Simulation summary

crystal & system & method & remark & result \\
\hline
rupture of the Si–Si bond in SiH$_2$(OH)-SiH$_3$ (a cluster representing silicon) by hydrolysis in aqueous medium with H$_3$PO$_4$ as promoter & direct mechanism with no adduct intermediate, 3 additional explicit waters, etchant concentration 1 mol/L & ωB97M-V/C-PCM//B3LYP-D4 & this method missed its lab check & largest free energy barrier at 25 °C measured from the reactants or any preceding minimum 118.5 kJ mol⁻¹; decadic logarithm of the Eyring–Polanyi rate per bond in s⁻¹ at 25 °C with etchant at 1 mol dm⁻³ -8.0 \\
aqueous cleavage of the Si-Ge bond of Si(OH)-Ge at a corner of a ten-atom cage cut from silicon and capped with H, as on a (111) face, with Si elsewhere (a cluster model of SiGe) by F⁻ & 3 additional explicit water molecules, 1 M etchant, associative mechanism & PBE0-D3(BJ)/SMD//B3LYP-D4 & this method missed its lab check; ωB97M-V's barriers for Ge and SiGe are far above those from measured etch rates & largest free energy barrier at 25 °C measured from the reactants or any preceding minimum 60.0 kJ mol⁻¹; decadic logarithm of the Eyring–Polanyi rate per bond in s⁻¹ at 25 °C with etchant at 1 mol dm⁻³ 2.3 \\
the aqueous cleavage of the Si-N bond of Si(OH)2F-NHSiH3 (a cluster model of silicon nitride) by HF with H3PO4 & 3 further explicit waters, etchant at 1 mol/L, its parts already together, an alternative to the lowest path found, associative path & PBE0-D3(BJ)/SMD//B3LYP-D4 & this method missed its lab check; ωB97M-V's Si-N barriers are far below those from measured etch rates & largest free energy barrier at 25 °C measured from the reactants or any preceding minimum 53.6 kJ mol⁻¹ \\
reaction SiF$_3$-SiH$_2$OH + HF$_2$⁻ (Si-Si cleavage, aqueous, Si cluster model) & 3 additional explicit water molecules, 1 M etchant, associative mechanism & ωB97M-V/SMD//B3LYP-D4 & this method missed its lab check & largest free energy barrier at 25 °C measured from the reactants or any preceding minimum 49.4 kJ mol⁻¹; decadic logarithm of the Eyring–Polanyi rate per bond in s⁻¹ at 25 °C with etchant at 1 mol dm⁻³ 4.1; log10 k$_{Eyring}$ (second order, per bond, k in L mol⁻¹ s⁻¹, dilute limit, 25 °C) 8.8 \\
NH$_3$-promoted aqueous hydrolysis of the Si-H bond of the native-oxide-on-silicon model cluster Si(OSiH$_3$)(SiH$_3$)$_2$-H & 3 additional explicit water molecules, 1 M etchant, associative mechanism & PBE0-D3(BJ)/SMD//B3LYP-D4 & this method missed its lab check & largest free energy barrier at 25 °C measured from the reactants or any preceding minimum 56.6 kJ mol⁻¹; decadic logarithm of the Eyring–Polanyi rate per bond in s⁻¹ at 25 °C with etchant at 1 mol dm⁻³ 2.9 \\
Cd–S oxidation by H$_2$O$_2$(aq) in CdS modeled as the Cd(OH)(H$_2$O)$_2$-SH cluster & +3 explicit H₂O, c(etchant) = 1 mol/L, stepwise oxidation, alternative to the most favorable path found & LC-ωPBE-D3(BJ)/SMD//B3LYP-D4 & this method missed its lab check; a structure keeps a stray imaginary mode; the metal has fewer neighbors than in many solids, so may react far more easily than its film; the metal may hold too few waters; ωB97M-V's barriers on metals are below measured ones & largest free energy barrier at 25 °C measured from the reactants or any preceding minimum 160.3 kJ mol⁻¹ \\
the aqueous cleavage of the Si-C bond of Si(OSiH3)(OH)2-CH3 (a cluster model of a low-k organosilicate) by water (helped by ethylenediamine) & 3 further explicit waters, etchant at 1 mol/L, associative path & LC-ωPBE-D3(BJ)/SMD//B3LYP-D4 & this method missed its lab check & largest free energy barrier at 25 °C measured from the reactants or any preceding minimum 154.6 kJ mol⁻¹; decadic logarithm of the Eyring–Polanyi rate per bond in s⁻¹ at 25 °C with etchant at 1 mol dm⁻³ -14.3 \\
the aqueous cleavage of the Y-O bond of Y(OH)2(H2O)-OSi(OH)3 (a cluster model of a silicate of Y) by H3PO4 & 3 further explicit waters, etchant at 1 mol/L, a path on which the metal first binds the new group & r2SCAN-D4/SMD//B3LYP-D4 & this method missed its lab check; the metal has fewer neighbors than in many solids, so may react far more easily than its film; the metal may hold too few waters; ωB97M-V's barriers on metals are below measured ones; forms with a further bridge, which can be much lower, were left out & largest free energy barrier at 25 °C measured from the reactants or any preceding minimum 39.4 kJ mol⁻¹; decadic logarithm of the Eyring–Polanyi rate per bond in s⁻¹ at 25 °C with etchant at 1 mol dm⁻³ 5.9 \\
Si-N cleavage reaction in silicon nitride wet etching by aqueous H$_2$F$_3$⁻ (model cluster Si(NHSiH$_3$)(NH$_2$)$_2$-NHSiH$_3$) & 3 additional explicit water molecules, 1 M etchant, associative mechanism & r2SCAN-D4/SMD//B3LYP-D4 & this method missed its lab check; probably overstates the barrier, as another protonated group would leave first; ωB97M-V's Si-N barriers are far below those from measured etch rates & largest free energy barrier at 25 °C measured from the reactants or any preceding minimum 44.2 kJ mol⁻¹; decadic logarithm of the Eyring–Polanyi rate per bond in s⁻¹ at 25 °C with etchant at 1 mol dm⁻³ 5.0 \\
the aqueous cleavage of the Al-O bond of Al(OH)2(H2O)-OSi(OH)3 (a cluster model of a silicate of Al) by water (helped by NH3) & 3 further explicit waters, etchant at 1 mol/L, hydrolysis & ωB97M-V/SMD//B3LYP-D4 & this method missed its lab check; the metal has fewer neighbors than in many solids, so may react far more easily than its film; the metal may hold too few waters; ωB97M-V's barriers on metals are below measured ones; forms with a further bridge, which can be much lower, were left out & largest free energy barrier at 25 °C measured from the reactants or any preceding minimum 69.9 kJ mol⁻¹; decadic logarithm of the Eyring–Polanyi rate per bond in s⁻¹ at 25 °C with etchant at 1 mol dm⁻³ 0.6 \\
aqueous cleavage of the Si-N bond of Si(SiH3)(NH2)2-NHSiH3 (a cluster model of silicon-rich nitride) by HF with H3O⁺ & explicit solvation by 3 extra waters, 1 molar etchant in preassociated form, associative channel & ωB97M-V/C-PCM//B3LYP-D4 & this method missed its lab check; probably overstates the barrier, as another protonated group would leave first; ωB97M-V's Si-N barriers are far below those from measured etch rates & overall free-energy barrier ΔG‡ (25 °C, largest climb from the reactants or any earlier minimum, even an off-pathway one) 49.0 kJ mol⁻¹; log10 of the reaction rate per bond in 1/s from the Eyring equation at 25 °C with the preassociated etchant complex at 1 M 4.2 \\
aqueous cleavage of the Si-Sb bond of Si(OH)3-SbH2 (a cluster model of antimony-doped silicon) by water & extra explicit H2O: 3, medium: pure water, mechanism: associative & ωB97M-V/SMD//B3LYP-D4 & this method missed its lab check & largest free energy barrier at 25 °C measured from the reactants or any preceding minimum 60.5 kJ mol⁻¹; base-10 logarithm of the per-bond Eyring rate (s⁻¹) in neat water at 25 °C 2.2 \\
the aqueous oxidation of the Zn-Te bond of Zn(OH)(H2O)2-TeH (a cluster model of ZnTe) by H2O2 & 3 further explicit waters, etchant at 1 mol/L, an alternative to the lowest path found, one-step oxidation & PBE0-D3(BJ)/SMD//B3LYP-D4 & this method missed its lab check; the metal has fewer neighbors than in many solids, so may react far more easily than its film; the metal may hold too few waters; ωB97M-V's barriers on metals are below measured ones & largest free energy barrier at 25 °C measured from the reactants or any preceding minimum 81.8 kJ mol⁻¹ \\
H$_3$PO$_4$-induced B–O bond rupture in aqueous solution for the borosilicate glass model B(OH)$_2$-OSi(OH)$_3$ & without additional explicit water molecules, etchant 1 mol L⁻¹, associative route other than the lowest path found & ωB97M-V/C-PCM//B3LYP-D4 & this method missed its lab check & largest free energy barrier at 25 °C measured from the reactants or any preceding minimum 50.8 kJ mol⁻¹ \\
aqueous etch step in which HF and H$_3$O⁺ together break the Si-O bond of the Hf-silicate cluster SiF$_3$-OHf(OH)$_3$ & explicit solvation by 3 extra waters, 1 molar etchant in preassociated form, associative channel & ωB97M-V/SMD//B3LYP-D4 & this method missed its lab check; the metal has fewer neighbors than in many solids, so may react far more easily than its film; the metal may hold too few waters; forms with a further bridge, which can be much lower, were left out & largest free energy barrier at 25 °C measured from the reactants or any preceding minimum 37.1 kJ mol⁻¹; log10 of the reaction rate per bond in 1/s from the Eyring equation at 25 °C with the preassociated etchant complex at 1 M 6.3 \\
the aqueous cleavage of the Si-H bond of Si-H on the dimer of a nine-atom cage cut from Si(100) and capped with H (a cluster model of silicon) by HF2⁻ with NH4⁺ & 3 further explicit waters, etchant at 1 mol/L, its parts already together, associative path & LC-ωPBE-D3(BJ)/SMD//B3LYP-D4 & this method missed its lab check & largest free energy barrier at 25 °C measured from the reactants or any preceding minimum 125.9 kJ mol⁻¹; log10 of the reaction rate per bond in 1/s from the Eyring equation at 25 °C with the preassociated etchant complex at 1 M -9.3 \\
rupture of the Mo–O linkage of MoO$_2$(OH)-OMoO$_2$OH (a molecular model of MoO$_3$) in water on attack by HO$_2$⁻ (whose O–O linkage stays intact) & explicit solvation by 3 further H2O, 1 mol dm⁻³ etchant, mechanism in which the metal first coordinates the new ligand & ωB97M-V/C-PCM//B3LYP-D4 & this method missed its lab check; the metal has fewer neighbors than in many solids, so may react far more easily than its film; the metal may hold too few waters; ωB97M-V's barriers on metals are below measured ones; forms with a further bridge, which can be much lower, were left out & largest free energy barrier at 25 °C measured from the reactants or any preceding minimum 52.9 kJ mol⁻¹; decadic logarithm of the Eyring–Polanyi rate per bond in s⁻¹ at 25 °C with etchant at 1 mol dm⁻³ 3.5 \\
the aqueous cleavage of the Si-C bond of Si(OH)3-CH3 (a cluster model of a low-k organosilicate) by water & 6 further explicit waters, in pure water, dissociative path & LC-ωPBE-D3(BJ)/SMD//B3LYP-D4 & this method missed its lab check & largest free energy barrier at 25 °C measured from the reactants or any preceding minimum 195.3 kJ mol⁻¹; base-10 logarithm of the per-bond Eyring rate (s⁻¹) in neat water at 25 °C -21.4 \\
aqueous cleavage of the Ti-N bond of Ti(OOH)(OH)2-NHTi(OH)3 (a cluster model of titanium nitride in peroxide) by HO2⁻ (keeping its O-O bond) & explicit solvation by 3 further H2O, 1 mol dm⁻³ etchant, mechanism in which the metal first coordinates the new ligand & ωB97M-V/SMD//B3LYP-D4 & this method missed its lab check; the metal has fewer neighbors than in many solids, so may react far more easily than its film; the metal may hold too few waters; ωB97M-V's barriers on metals are below measured ones; forms with a further bridge, which can be much lower, were left out & largest free energy barrier at 25 °C measured from the reactants or any preceding minimum 35.7 kJ mol⁻¹; decadic logarithm of the Eyring–Polanyi rate per bond in s⁻¹ at 25 °C with etchant at 1 mol dm⁻³ 6.5 \\
the aqueous cleavage of the Si-C bond of Si(OH)-CH2 at a corner of the cage Si4(CH2)6, whose other corners bear H (a cluster model of SiC) by water & 3 further explicit waters, in pure water, a second alternative to the lowest path found, direct path with no adduct & PBE0-D3(BJ)/SMD//B3LYP-D4 & this method missed its lab check & largest free energy barrier at 25 °C measured from the reactants or any preceding minimum 200.0 kJ mol⁻¹ \\
Si-N cleavage reaction in silicon nitride wet etching by aqueous H$_2$F$_3$⁻ (model cluster Si(NH$_2$)(OH)$_2$-NHSiH$_3$) & 3 additional explicit water molecules, 1 M etchant, associative mechanism & PBE0-D3(BJ)/SMD//B3LYP-D4 & this method missed its lab check; probably overstates the barrier, as another protonated group would leave first; ωB97M-V's Si-N barriers are far below those from measured etch rates & largest free energy barrier at 25 °C measured from the reactants or any preceding minimum 32.9 kJ mol⁻¹; decadic logarithm of the Eyring–Polanyi rate per bond in s⁻¹ at 25 °C with etchant at 1 mol dm⁻³ 7.0 \\
Si–Si oxidation reaction between the ClO⁻ anion and the Si(SiH$_3$)(OH)$_2$–SiH$_3$ molecular cluster model of silicon in water & 3 extra explicit waters, c(etchant) = 1 mol/L, oxidation in one step & DLPNO-CCSD(T)/CBS//B3LYP-D4 plus ωB97M-V/SMD solvation & this method missed its lab check; only the oxidant's O transfer was searched, and its Cl transfer may be much faster & largest free energy barrier at 25 °C measured from the reactants or any preceding minimum 44.5 kJ mol⁻¹; decadic logarithm of the Eyring–Polanyi rate per bond in s⁻¹ at 25 °C with etchant at 1 mol dm⁻³ 5.0 \\
two-HF cleavage of the Si-O bond of the BSG cluster Si(OH)$_3$-OB(OH)$_2$, aqueous phase & explicit solvation by 3 extra waters, 1 molar etchant in preassociated form, associative channel & ωB97M-V/C-PCM//B3LYP-D4 & this method missed its lab check & largest free energy barrier at 25 °C measured from the reactants or any preceding minimum 67.2 kJ mol⁻¹; log10 of the reaction rate per bond in 1/s from the Eyring equation at 25 °C with the preassociated etchant complex at 1 M 1.0 \\
Si-N cleavage reaction in silicon nitride wet etching by aqueous HF$_2$⁻ (model cluster Si(NH$_2$)$_3$-NH$_2$) & 4 additional explicit water molecules, 1 M etchant, associative mechanism & ωB97M-V/SMD//B3LYP-D4 & this method missed its lab check; ωB97M-V's Si-N barriers are far below those from measured etch rates & largest free energy barrier at 25 °C measured from the reactants or any preceding minimum 31.5 kJ mol⁻¹; decadic logarithm of the Eyring–Polanyi rate per bond in s⁻¹ at 25 °C with etchant at 1 mol dm⁻³ 7.3; log10 k$_{Eyring}$ (second order, per bond, k in L mol⁻¹ s⁻¹, dilute limit, 25 °C) 7.3 \\